Simulation summary

## Cd4NaAs3 (R-3m), In replacing Cd (4-fold site), 1 in every 16 substituted
r²SCAN results
lattice parameter a: 4.505 Å
c-axis length: 33.84 Å
⟨d⟩ from the doped site to its 4 NNs: 2.765 Å
relative change in volume per atom: 0.889 %